Calculated properties

DFT (PBEsol) predicts that layered hexagonal ZnO alloyed with Mg (16.7% of the cation sublattice), flat layers imposed (epitaxially strained to the (0001) plane of the wurtzite phase at -1% biaxial strain, single Zn<sub>40</sub>Mg<sub>8</sub>O<sub>48</sub> SQS) (remark: not checked against measurements) has an energy difference from the wurtzite film, E − E<sub>film</sub>(wurtzite) of 273.1 meV per formula unit.